- M-phase (P21/c) Hf0.5Zr0.5O2 (001) film with 6 layers of metal ions and vacuum on both sides, bare, with alternating planes of hafnium and zirconium: HSE06 on r²SCAN+rVV10 geometries (remark: not checked against measurements; the k-mesh can miss a band edge) electron affinity from the bulk band edge for the surface with the higher vacuum level 3.02 eV, electron affinity E_vac − E_C (bulk E_C, lower of the two faces' vacuum levels) 2.92 eV
- a free-standing (001) film of 6 cation layers cut from polar orthorhombic (Pca21) ZrO2, polar axis c, 1×2 cell, with 3 × (OH⁻ added on the positive face and H⁺ added on the negative face) per 53 Å² cell: r²SCAN+rVV10 (remark: not checked against measurements; sensitive to the arrangement of H; the k-mesh can miss a band edge) E_ea relative to the bulk conduction-band edge (positively polarised face) 2.86 eV, χ (bulk CBM, P⁻ surface) 2.34 eV
- M-phase (P21/c) HfO2 (111) film with 5 layers of metal ions and vacuum on both sides, 2 O replaced by 2 F apiece on each surface per 49 Å² cell: one-shot HSE06 on r²SCAN+rVV10 orbitals and geometries (remark: not checked against measurements; the k-mesh can miss a band edge) electron affinity (EA) based on the bulk conduction band edge, averaged over the top and bottom surfaces 3.53 eV